DFT results

crystal	space group	system	theory	result
TaCoNiSi₃	R3m	-	HSE06	density of states within about 0.4 eV of the Fermi level 0.144 states/eV per atom
CeMo₂CSi₂	P4/mmm	-	PBEsol	density of states within about 0.4 eV of the Fermi level 1.264 states/eV per atom
HfZrGe₂	Pmc2₁	As at the Ge position (next to 2 Ge, 4 Hf and 3 Zr), substituted fraction x = 1/16	HSE12s	density of states within about 0.4 eV of the Fermi level 0.269 states/eV per atom
CoNi₃Ge₄	Pm	-	HSE06	density of states within about 0.4 eV of the Fermi level 0.227 states/eV per atom
Ti₁₀Al₃Sb₃	P6̄2m	neutral Ar interstitial defect, 32 atoms/cell	LDA	density of states within about 0.4 eV of the Fermi level 0.836 states/eV per atom
MgSc₂Ni	P4/mmm	Pb at the Mg position, substituted fraction x = 1/8	GAM	density of states within about 0.4 eV of the Fermi level 0.853 states/eV per atom
CaMg₄Ir	Pmma	neutral Ir monovacancy, 24 atoms/cell	r²SCAN	density of states within about 0.4 eV of the Fermi level 0.511 states/eV per atom
Pt₃B	P222₁	Ga at the B position, substituted fraction x = 1/8	HSE06	density of states within about 0.4 eV of the Fermi level 0.363 states/eV per atom
Cr₂GaC MAX phase	-	-	LDA	density of states within about 0.4 eV of the Fermi level 0.933 states/eV per atom
NiB	C2/c	-	HSE06	density of states within about 0.4 eV of the Fermi level 0.357 states/eV per atom
Ca₃Hf₂TaN₆	C2/m	-	r2SCAN+SOC	density of states within about 0.4 eV of the Fermi level 0.156 states/eV per atom
Hf3Fe2Ni	P4/mmm	Pd substituting for Ni, 1 in 4	r²SCAN	density of states within about 0.4 eV of the Fermi level 0.690 states/eV per atom
Cu₃Sn	P6₃/mmc	In at the Cu position, substituted fraction x = 1/18	r2SCAN+SOC	density of states within about 0.4 eV of the Fermi level 0.234 states/eV per atom
La₂Cu₃Al	P6₃/mmc	-	vdW-DF3-opt1	density of states within about 0.4 eV of the Fermi level 0.516 states/eV per atom
Nb₆O	C2/m	C at the O position, substituted fraction x = 1/4	HSE06	density of states within about 0.4 eV of the Fermi level 0.555 states/eV per atom
TiW₂	Fd3̄m	Zr at the Ti position, substituted fraction x = 1/8	SCAN	density of states within about 0.4 eV of the Fermi level 0.512 states/eV per atom
NbPd₆Cu	P4/mmm	neutral Cu on the Nb site, 32 atoms/cell	N12	density of states within about 0.4 eV of the Fermi level 0.883 states/eV per atom
Pt₈Al₂₁	I4₁/a	Ga at the Pt position (10-fold site), substituted fraction x = 1/16	HSE06	density of states within about 0.4 eV of the Fermi level 0.174 states/eV per atom
Ta₄Nb₃V	P4/mmm	-	optB88-vdW	density of states within about 0.4 eV of the Fermi level 1.444 states/eV per atom
Mo₄AlS₈	F4̄3m	Ti at the Mo position, substituted fraction x = 1/8	r²SCAN	density of states within about 0.4 eV of the Fermi level 0.368 states/eV per atom; spin polarisation near the Fermi level 5.58 %; net spin moment of the cell 2.608 μB; largest spin moment on one atom 0.569 μB
LaAg₄Zn	F4̄3m	Li at the Ag position, substituted fraction x = 1/16	HSE06	density of states within about 0.4 eV of the Fermi level 0.384 states/eV per atom
In₃AsS₂	Immm	neutral S monovacancy, 30 atoms/cell	PBEsol	density of states within about 0.4 eV of the Fermi level 0.287 states/eV per atom
Mg6InGa5	C2/m	neutral Mg vacancy (next to 6 Ga, 2 In and 4 Mg), 24-atom cell	HSE06	density of states within about 0.4 eV of the Fermi level 0.332 states/eV per atom
Ir₈AgPtCu₂	Imm2	-	r²SCAN	density of states within about 0.4 eV of the Fermi level 1.161 states/eV per atom; energy of mixing from Ir4AgCu and Ir4PtCu in the Amm2 structure -0.040 meV/atom
LiPtPd2	Cmmm	-	r2SCAN+SOC	density of states within about 0.4 eV of the Fermi level 0.726 states/eV per atom
La2H5	I41/amd	-	mBEEF	density of states within about 0.4 eV of the Fermi level 0.179 states/eV per atom
GdNi3PdIn	R3m	-	r²SCAN	density of states within about 0.4 eV of the Fermi level 0.689 states/eV per atom; spin polarisation near the Fermi level 13.65 %; largest spin moment on one atom 6.834 μB
beta1-Cu3Al	Fm-3m	Cd substituting for Al, 12.5% Cd	HSE06	density of states within about 0.4 eV of the Fermi level 0.222 states/eV per atom
Mn₂Pd₃Au₆	C2/m	-	r²SCAN	density of states within about 0.4 eV of the Fermi level 0.343 states/eV per atom; spin polarisation near the Fermi level -18.11 %; largest spin moment on one atom 4.362 μB
Sn₃Si₅C₆Ge₂	P1	-	PBEsol	density of states within about 0.4 eV of the Fermi level 0.151 states/eV per atom
MoCo₂	P6₃/mmc	-	MS1	density of states within about 0.4 eV of the Fermi level 1.346 states/eV per atom
Zr2WSi2	P4/mbm	neutral Si vacancy, 30-atom cell	PBEsol	density of states within about 0.4 eV of the Fermi level 0.461 states/eV per atom